First-principles data

Calculations on Co2FeO4 (space group Imma) with r²SCAN+U yield a 300 K effective density of valence-band states N_V of 4.3e+19 cm⁻³, a valence-band separation E_v1 − E_v2 within the VBM spin channel of 0.38 eV and a splitting between the highest spin-up and highest spin-down valence states of 0.95 eV.
With r²SCAN+U, we obtain for Ca2SnVO6 (space group P21/c) a 300 K effective density of valence-band states N_V of 3.3e+20 cm⁻³, a valence-band separation E_v1 − E_v2 within the VBM spin channel of 0.04 eV and a splitting between the highest spin-up and highest spin-down valence states of 1.62 eV.